Computed values

PBEsol predicts that HgBeP (space group P63/mmc, no. 194) (in the unit cell of NaBeP) has an electronic density of states near the Fermi level (within about 0.2 eV) of 0.283 states/eV per atom.